Task: estimate the MACE-MPA-0 (machine-learned potential) result for Mn substituting for Ru in TaRuSb (space group F-43m) (1 in 8).
Answer: substitution energy 1.07 eV

Task: estimate the SCAN result for W on the Ti site in rock-salt titanium monocarbide (space group Fm-3m) (on 1 of 16 sublattice sites) (remark: doubtful: it includes the strain energy of another functional's geometry).
Answer: substitution energy 1.40 eV

Q: What does r2SCAN+D3(BJ) give for P on the O site (site 4 of 4) in magnesium ditantalate (space group Pmn2_1) (on 1 of 24 sublattice sites)?
A: The substitution energy is 7.24 eV.

Task: estimate the DFT-PBEsol result for N substituting for S in a sheet of Pt3SSe5 (1 in 4).
Answer: substitution energy 3.14 eV

Task: estimate the r2SCAN+D3(BJ) result for Sb substituting for Ge in Sn2GeSiO8 (space group P2) (1 in 4) (remark: doubtful: it includes the strain energy of another functional's geometry).
Answer: substitution energy 2.75 eV

Task: estimate the SevenNet-0 (machine-learned potential) result for As substituting for Si in fluorite-type CoSi2 (space group Fm-3m) (1 in 16).
Answer: substitution energy 0.32 eV

Q: What does MACE-MPA-0 (machine-learned potential) give for Ga on the Zn site in CdZnSeTe (space group R3m) (on 1 of 7 sublattice sites)?
A: The substitution energy is 0.59 eV.

Task: estimate the DFT-PBE result for Sn on the Sb site in Al3As2Sb (space group P3m1) (on 1 of 4 sublattice sites) (remark: doubtful: it includes the strain energy of another functional's geometry).
Answer: substitution energy 1.02 eV

Task: estimate the PET-OMAD-S (machine-learned potential) result for Ta substituting for Nb in TiNbRu4Al2 (space group R-3m) (1 in 4).
Answer: substitution energy -0.27 eV

Q: What does rev-vdW-DF2 give for Co on the Ni site in NiTeSe (space group P3m1) (on 1 of 9 sublattice sites)?
A: The substitution energy is -0.02 eV.

Q: What does PET-MAD-S 1.6 (machine-learned potential) give for Se on the S site (site 3 of 3) in Mo4S3Te5 (space group Pm) (on 1 of 6 sublattice sites) (remark: doubtful: it includes the strain energy of another functional's geometry)?
A: The substitution energy is 0.31 eV.

Q: What does DFT (r2SCAN) give for Bi substituting for Se in MoSeTe (space group P-6m2) (1 in 8) (remark: doubtful: it includes the strain energy of another functional's geometry)?
A: The substitution energy is 2.08 eV.

Q: What does DFT-PBEsol give for N substituting for O in rutile TiO2 (space group P42/mnm) (under -1.2% of biaxial strain in the (001) plane, 1 in 16)?
A: The substitution energy is 5.02 eV.

Task: estimate the DFT-PBE result for Zn on the Fe site in C15 HfFe2 (on 1 of 16 sublattice sites).
Answer: substitution energy 0.55 eV

Task: estimate the MACE-MPA-0 (machine-learned potential) result for Ni on the vanadium site in V2N3 (space group P-3m1) (on 1 of 14 sublattice sites).
Answer: substitution energy 2.71 eV

Q: What does DFT (r2SCAN) give for Hf substituting for Ti in TiCrB4 (space group P6/mmm) (1 in 4)?
A: The substitution energy is 0.38 eV.